With r²SCAN, we obtain for PdCuGa<sub>6</sub> (No. 12) a ħω_p of 6.51 eV, an rms electron group velocity at E<sub>F</sub> of 9.25 ×10⁵ m/s, a ρ<sub>0</sub> × λ of 11.3 ×10⁻¹⁶ Ω m², a minimum plasma frequency of 5.78 eV, a ħω_p (max) of 7.21 eV and a product of resistivity and electron mean free path along the most favourable axis of 9.56 ×10⁻¹⁶ Ω m². Calculations on BaPdPuO<sub>6</sub> (No. 163) with r²SCAN yield an E_above_hull of 83 meV per atom, an E<sub>coh</sub> of 5.02 eV/atom, a crystal density of 6.66 g/cc and a formation energy with SOC of -2.146 eV/atom. Calculations on Ag<sub>3</sub>Cl<sub>8</sub> (No. 12) with r2SCAN+rVV10 yield a ħω_p of 0.29 eV, an rms electron group velocity at E<sub>F</sub> of 1.11 ×10⁵ m/s, a ρ<sub>0</sub> × λ of 696 ×10⁻¹⁶ Ω m², a minimum plasma frequency of 0.19 eV, a ħω_p (max) of 0.36 eV and a product of resistivity and electron mean free path along the most favourable axis of 484 ×10⁻¹⁶ Ω m². With r²SCAN, we obtain for Zr<sub>2</sub>NbPt (No. 123) a C<sub>abs</sub>/V of a small sphere in water (400–700 nm) of 15 μm²/μm³ and a C<sub>abs</sub>/V of a small sphere in water (700–1350 nm) of 3.5 μm²/μm³. Calculations on EuMg2Sb2 (P-3m1) with r2SCAN+rVV10 shifted to the HSE06 gap yield a RI at 589 nm (polarization ⊥ c) of 2.61 and a n (E ∥ c, λ = 589 nm) of 3.10. With r²SCAN, we obtain for Cu<sub>6</sub>Ag (No. 139) a density of states at the Fermi energy of 0.28 per eV per atom. With HSE06, we obtain for La<sub>2</sub>MnSnO<sub>6</sub> (No. 148) a theoretical energy band gap of 3.5 eV. Calculations on La<sub>3</sub>Au<sub>3</sub>Zn<sub>8</sub> (No. 12) with r²SCAN yield a width of the hyperbolic region of 0.00 eV and a mean imaginary part of the interband dielectric function from 800 to 2500 nm of 49. With r²SCAN, we obtain for α-ThSi2-type LaGe2 (I41/amd) a ħω_p of 4.22 eV, an rms electron group velocity at E<sub>F</sub> of 6.57 ×10⁵ m/s, a ρ<sub>0</sub> × λ of 19.0 ×10⁻¹⁶ Ω m², a minimum plasma frequency of 3.95 eV, a ħω_p (max) of 4.72 eV and a product of resistivity and electron mean free path along the most favourable axis of 16.3 ×10⁻¹⁶ Ω m². With r²SCAN, we obtain for WPt<sub>5</sub>Cu<sub>2</sub> (No. 139) an ε<sub>1</sub> at 633 nm of -4.8 and an ε<sub>2</sub> at 633 nm of 35. With r²SCAN, we obtain for Ca<sub>2</sub>MgRh<sub>2</sub> (No. 127) a K<sub>0</sub> of 65 GPa. Calculations on VCr<sub>2</sub>Rh<sub>9</sub> (No. 123) with r²SCAN yield a ρλ figure of merit along the worst transport axis of 13.5 ×10⁻¹⁶ Ω m². Calculations on Sc<sub>2</sub>Ag<sub>4</sub>In (No. 166) with r²SCAN yield an ε<sub>1</sub> at 633 nm of -0.59 and an ε<sub>2</sub> at 633 nm of 16. Calculations on AgGa<sub>3</sub>Al<sub>3</sub> (No. 2) with r²SCAN yield a density of states at the Fermi energy of 0.34 per eV per atom. Calculations on FeIr6Ga (P4/mmm) with r²SCAN yield a mean atoms-in-molecules (AIM) charge on Fe of 0.93 e, a mean atoms-in-molecules (AIM) charge on Ir of -0.32 e and a mean atoms-in-molecules (AIM) charge on Ga of 0.98 e. With r2SCAN+rVV10, we obtain for BaErCuSe3 (Cmcm) a NN Cu–Se separation of 2.44 Å, a NN Er–Se separation of 2.79 Å and a NN Ba–Se separation of 3.23 Å. With r2SCAN+rVV10, we obtain for BaSr<sub>2</sub>MnSe<sub>4</sub> (No. 63) an enthalpy of formation of -2.0 eV/atom. Calculations on NbV<sub>2</sub>Sn (No. 123) with r²SCAN yield a Nb 4d PDOS at E<sub>F</sub> (states/eV/Nb atom) of 0.27, a V 3d PDOS at E<sub>F</sub> (states/eV/V atom) of 0.71, a Sn 5s PDOS at E<sub>F</sub> (states/eV/Sn atom) of 0.034 and a Sn 5p PDOS at E<sub>F</sub> (states/eV/Sn atom) of 0.11. With r2SCAN+rVV10, we obtain for RbNp<sub>2</sub>S<sub>4</sub> (No. 10) a net spin moment with SOC of 6.74 μB per formula unit. With r2SCAN+rVV10, we obtain for Ba<sub>2</sub>TiS<sub>4</sub> (No. 139) a mean Bader atomic volume of barium of 26.3 Å^3, a mean Bader atomic volume of titanium of 8.7 Å^3 and a mean Bader atomic volume of sulfur of 28.8 Å^3. With r²SCAN, we obtain for La<sub>3</sub>Pd<sub>2</sub>Zn<sub>2</sub>Ge<sub>4</sub> (No. 71) an ε<sub>1</sub> at 633 nm of 8.4 and an ε<sub>2</sub> at 633 nm of 17. Calculations on MgAsSe<sub>3</sub> (No. 148) with r2SCAN+rVV10 yield a NN As–Se separation of 2.31 Å and a NN Mg–Se separation of 2.76 Å. Calculations on CaMgCrO<sub>4</sub>F (No. 15) with r2SCAN+U yield an enthalpy of formation of -2.8 eV/atom. With r²SCAN, we obtain for LaGaC (No. 12) a 11 component of the elastic stiffness tensor in Voigt notation of 159 GPa, a 12 component of the elastic stiffness tensor in Voigt notation of 39.3 GPa, a 13 component of the elastic stiffness tensor in Voigt notation of 49.8 GPa, a 22 component of the elastic stiffness tensor in Voigt notation of 155 GPa, a 23 component of the elastic stiffness tensor in Voigt notation of 46.1 GPa and a 33 component of the elastic stiffness tensor in Voigt notation of 113 GPa.